Calculated properties

Within B2GP-PLYP-D3(BJ)//ωB97X-D3(BJ), gaseous Zr(allyl)Cl3 (name: (allyl)trichlorozirconium) (remark: not checked against measurements) is found to have an IP_vert of 9.10 eV, an adiabatic ionisation energy of 8.46 eV, an EA_v of 0.93 eV, an EA_ad of 1.56 eV and a VDE (anion) of 2.01 eV.

a single Ir adatom on Mo(110) under 1.5% of biaxial tension was studied in r2SCAN+rVV10, where its shortest distance to an Mo atom at the transition state of the lowest-barrier hop equals 2.37 Å, its zTS − z_top(clean) for the lowest-barrier hop equals 1.81 Å, its Bader charge at the saddle point of the lowest-barrier hop equals -0.85 e and its absolute value of the Hirshfeld-projected spin moment on the adatom, easiest-hop TS equals 0.00 Bohr magnetons.

substitutional Al at a lattice site 0.7 Å below the stepped Rh(211) surface was studied in RPBE on rescaled rev-vdW-DF2 geometries (remark: the same calculation in rev-vdW-DF2 missed its lab check on pure metals), where its substitutional energy of Al at the Rh site (μ_Al and μ_Rh from the pure solids) equals -2.18 eV and its energy of the impurity at this site relative to the same kind of site 4.5 Å deep (negative means more stable here) equals -0.50 eV.

Within ωB97M-V//ωB97X-D3(BJ), the unimolecular decomposition ZrF4(PH3)⁻ → F⁻ + ZrF3(PH3) in vacuum (remark: not checked against measurements) is found to have an E_diss at 0 K of 3.66 eV.

Within LAK on r2SCAN geometries, Sn-doped InGaZnO4 (R3m, 6.25% of Ga sites, 7.7×10²⁰ cm⁻³) (crystalline, separate Ga and Zn layers, periodic dopants (q = 0), undoped r2SCAN cell, w/o SOC) (remark: not checked against measurements) is found to have a ΔE_VBM (doped minus undoped, host cores aligned) of -0.019 eV, a VBM spectral weight of 97 %, a projection of the VBM state onto Sn of 0.0 %, a host-core-aligned shift of the conduction band minimum (CBM) with doping of -0.104 eV, a spectral weight retained by the conduction band edge of 98 % and a Sn character at the bottom of the conduction band of 3.4 %.

Within HSE, Re_Mo defect in a free-standing 2H-MoTe2 monolayer (remark: a hybrid suits the metal reservoir poorly; not checked against measurements) is found to have a zero-charge defect formation energy, elemental metal reservoirs hcp Re and bcc Mo of 1.36 eV.

An O atom (neighbours Zn at 1.98 Å (which has 4 O), In at 2.11 Å (5 O), In at 2.18 Å (6 O), Zn at 2.29 Å (5 O); 2.94 Å from the defect) at an O vacancy (charge +1; the missing O was bonded to 3 In; nearest metals In at 2.0 Å, In at 2.1 Å, In at 2.3 Å, In at 3.3 Å and Ga at 3.6 Å) in amorphous In-Ga-Zn-O (In:Ga:Zn = 3:1:1) was studied in HSE06 on r2SCAN geometries (remark: a learned potential made the glass; it may ionize in a larger cell; this form is never the stable one in HSE06), where its l = 0 component of the spin population in the atom's PAW augmentation sphere equals 0.008 electrons and its np↑ − np↓ within the atomic PAW sphere equals 0.039 electrons.

An O atom (bonded to 3 In and 1 Zn; 3.33 Å from the defect) at an O vacancy holding one H (charge -1; as H on metal; the missing O was bonded to 2 In and 1 Ga; nearest metals In at 1.7 Å, In at 1.8 Å, In at 2.1 Å, In at 3.0 Å and In at 3.6 Å) in amorphous In-Ga-Zn-O (In:Ga:Zn = 4:1:1) was studied in r²SCAN (remark: not checked against measurements; a learned potential made the glass; it may ionize in a larger cell; metals trap two of the electrons, and in HSE06 such forms are almost never as stable as charge +1; without the cell's charged background, about 0.2 eV higher per unit of positive charge; with the core hole its sign may differ), where its O 1s BE shift (initial state only) vs. mean O BE of the defect-free film equals -0.15 eV and its O 1s binding energy shift without final-state effects, relative to the same atom in the absence of the defect equals -0.06 eV.

Within GGA-PBEsol, the Mo monomer on Ru(0001) with a quarter of the first-layer atoms replaced by Zn (remark: the added element's arrangement is assumed) is found to have a nearest-neighbor Ru distance at the lowest-energy site of 2.33 Å, a height h at the preferred adsorption site, above the top atom of the clean surface of 1.41 Å, a Bader partial charge at the energetically preferred site of 0.45 e and an abs(ms) of the adatom from Hirshfeld partitioning, lowest-energy adsorption site of 0.00 Bohr magnetons.

Within dielectric-dependent range-separated hybrid r2SCAN, Zn on Sn's site in free-standing monolayer SnO (remark: a further charge may be stable) is found to have an equilibrium charge state at midgap of 0.00 e, a maximum stable defect charge q_max of 0.00 e and a stable charge state, min. of -1 e.

the aqueous cleavage of the Si-O bond of Si(OSiH3)2(CH3)-OSiH3 (a cluster model of a low-k organosilicate) by acetic acid (microsolvated by 3 additional H2O, c(etchant) = 1 mol/L, direct path without an adduct) was studied in PBE0-D3(BJ)/SMD//B3LYP-D4 (remark: this method missed its lab check; the change with temperature is unreliable), where its per-bond log10 TST rate (rate in s⁻¹) for 1 M etchant at T = 80 °C equals -2.9.

Within HISS, a +2 charged peroxide defect (self-trapped holes) in amorphous indium gallium zinc oxide (In:Ga:Zn = 1:1:4) (within a few Å of an O atom contributing to the VBM, initially fourfold coordinated by Zn (1.90, 2.00, 2.04, 2.05 Å)) (remark: a learned potential made the glass; not checked against measurements, and a related check on crystals missed; one site in one model; includes a lasting rearrangement of the glass) is found to have a (2+/0) charge transition level below the CBM of 2.05 eV and a (2+/0) charge transition level above the VBM of 1.22 eV.